Crystal	Space group	System	Method	Vacuum work function [eV]
ErRh₂Si₂(103) surface	I4/mmm, No. 139	outermost layer Rh, subsurface Si	r2SCAN	4.3
SmPt₂Si₂(100) surface	P4/nmm, No. 129	outermost layer SmPt₂Si₂, subsurface SmPt₂Si₂	r2SCAN	4.2
SrNiGe	Pnma, #62	(101) surface, outermost layer Sr, subsurface Ge	r2SCAN	2.2
CrNb$_3$S$_6$	P6$_3$22, #182	(10$\bar{1}$0) surface, outermost layer a half layer of Nb$_2$S$_4$, subsurface CrNb$_2$S$_4$	r2SCAN	4.4